Ga₃Sb₂As (Imm2), neutral Hᵢ defect, 30-atom simulation cell, with respect to the elemental phases | GGA-PBE (remark: doubtful: it includes the strain energy of another functional's geometry) | formation energy E_f: 1.63 eV